Formula; Functional; Remark; Result
interface of Ge0.875Si0.125 with Ge, strained to Si0.25Ge0.75 (001); HSE06 + spin-orbit coupling; -; "conduction-band offset (Ge minus Ge0.875Si0.125) -0.024 eV; valence-band offset (Ge0.875Si0.125 minus Ge) -0.128 eV; calculated energy gap of Ge0.875Si0.125 0.856 eV; calculated energy gap of Ge 0.704 eV"
interface of Al0.5625In0.4375As with InP, strained to InP (110); HSE06 + spin-orbit coupling; -; "conduction-band offset (InP minus Al0.5625In0.4375As) -0.287 eV; valence-band offset (Al0.5625In0.4375As minus InP) 0.174 eV; calculated energy gap of Al0.5625In0.4375As 1.497 eV; calculated energy gap of InP 1.384 eV"
interface of Ga0.875Al0.125P with Al0.9375In0.0625P, strained to Ga0.875Al0.125P (110); HSE06 + spin-orbit coupling; -; "conduction-band offset (Al0.9375In0.0625P minus Ga0.875Al0.125P) -0.524 eV; valence-band offset (Ga0.875Al0.125P minus Al0.9375In0.0625P) 0.407 eV; calculated energy gap of Ga0.875Al0.125P 2.235 eV; calculated energy gap of Al0.9375In0.0625P 2.118 eV"
In0.5625Al0.3125Ga0.125As/In0.6875Al0.3125As on In0.6875Al0.3125As(110); HSE06 + spin-orbit coupling; -; "conduction-band offset (In0.6875Al0.3125As minus In0.5625Al0.3125Ga0.125As) 0.037 eV; valence-band offset (In0.5625Al0.3125Ga0.125As minus In0.6875Al0.3125As) 0.016 eV; calculated energy gap of In0.5625Al0.3125Ga0.125As 0.926 eV; calculated energy gap of In0.6875Al0.3125As 0.979 eV"
interface of CaZrO3 with SrTiO3, strained to SrTiO3 (001); a dielectric-dependent hybrid + spin-orbit coupling; this method failed a lab check: barrier for electrons; conduction-band offset (SrTiO3 minus CaZrO3) -2.063 eV
interface of Al0.875In0.125As with In0.375Ga0.625As0.25P0.75, strained to AlAs (001); HSE06 + spin-orbit coupling; -; "conduction-band offset (In0.375Ga0.625As0.25P0.75 minus Al0.875In0.125As) -0.095 eV; valence-band offset (Al0.875In0.125As minus In0.375Ga0.625As0.25P0.75) -0.118 eV; calculated energy gap of Al0.875In0.125As 1.890 eV; calculated energy gap of In0.375Ga0.625As0.25P0.75 1.677 eV"
interface of Mg0.8125Hg0.1875Te with Mg0.75Zn0.25Te, strained to Mg0.75Zn0.25Te (001); HSE06 + spin-orbit coupling; -; "conduction-band offset (Mg0.75Zn0.25Te minus Mg0.8125Hg0.1875Te) 0.452 eV; valence-band offset (Mg0.8125Hg0.1875Te minus Mg0.75Zn0.25Te) 0.110 eV; calculated energy gap of Mg0.8125Hg0.1875Te 2.057 eV; calculated energy gap of Mg0.75Zn0.25Te 2.619 eV"
interface of NaNbO3 with SrTiO3, strained to SrTiO3 (001); a dielectric-dependent hybrid + spin-orbit coupling; this method failed a lab check: barrier for electrons; conduction-band offset (SrTiO3 minus NaNbO3) 0.312 eV